With HSE06, we obtain for ScPdAg [Cmcm] (on the lattice of ScPdZn) an electronic DOS in a window of about ±0.2 eV centered on the Fermi energy of 0.456 states/eV per atom. Calculations on monoclinic SrO4 [No. 15] with LDA yield a ΔEf of -1.45 eV/atom.